Calculated properties

1. strontium tin oxide (SrSnO₃) [Imma, No. 74]: PBE density 6.123 g/cm³, mean distance to the nearest neighbour 2.173 Å, lattice constant a 5.792 Å, lattice constant b 8.160 Å, lattice constant c 5.837 Å, shortest distance from Sn to another atom 2.088 Å; vs experiment: SrSnO3 (orthorhombic, Pnma): density 6.56 g/cm³ (powder, X-ray density)
2. CdGa2S2Se2 [C2]: PBEsol density 4.748 g/cm³, mean distance to the nearest neighbour 2.361 Å, lattice constant a 7.856 Å, lattice constant b 10.46 Å, lattice constant c 5.572 Å, β of the conventional cell 133.6 °